Ba3Ag2S4 (C2/m) | DD-r2SCANH with spin-orbit coupling | theoretical energy gap: 3.2 eV
RhAuSn2 (P-3m1, No. 164) | r²SCAN | theoretical energy gap: 0.0 eV
UNiSi (Pnma, No. 62) | r²SCAN | theoretical energy gap: 0.0 eV
MgCdZn2Te4 (I-42m, No. 121) | G0W0 with spin-orbit coupling | theoretical energy gap: 2.4 eV